| Crystal | Space group | System | Method | Remark | Result |
|---|---|---|---|---|---|
| cubic Na-Bi compound NaBi2 | Fd-3m | Sn substitutional on Bi, sublattice concentration 1/16 | r²SCAN | - | cell length a 9.315 Å; average nearest-neighbor distance at the 6-coordinate dopant site 3.229 Å; change in cell volume per atom -0.572 % |
| zirconium vanadium selenide (Zr2VSe6) | - | 2D sheet | GGA-PBEsol | - | near-Fermi-level density of states (DOS, window half-width ≈ 0.4 eV) 0.444 states/eV per atom; degree of spin polarisation around E_F 63.89 %; largest local spin magnetic moment μ_spin 1.112 μ_B |
| MgHfIr2 | P4/mmm | Cd substituting for Mg, 1 in 8 | r²SCAN+rVV10 | - | substitution energy E_sub 1.06 eV |
| triclinic LiHAlPO5 | P-1 | neutral vacancy on the Al sublattice (site 1 of 2), periodic cell with 36 atoms | r²SCAN+rVV10 | doubtful: differences from other cells or methods may come from unequal k-meshes, smearings or other settings | largest local spin magnetic moment μ_spin 0.371 μ_B |
| tetragonal zirconium platinum germanide (Zr2PtGe2) | P4/mbm | (100) slab, 13.1 Å thick film | r²SCAN | - | workfunction 3.53 eV |
| Pu2Ni2In | P4/mbm | neutral Pu-on-In antisite, 30-atom cell | LDA | not the ground state | near-Fermi-level density of states (DOS, window half-width ≈ 0.4 eV) 2.873 states/eV per atom; degree of spin polarisation around E_F 78.14 %; total magnetization of the cell 67.29 μ_B; largest local spin magnetic moment μ_spin 4.893 μ_B |
| monoclinic Sn2Si3Ge2C | Pm | - | GGA-PBEsol | - | computed bandgap energy 0.00 eV |
| monoclinic vanadium platinum sulfide (VPtS4) | C2/m | 2D sheet, layer number N = 1 | GGA-PBEsol | - | net magnetic moment μ 0.17 μ_B/atom |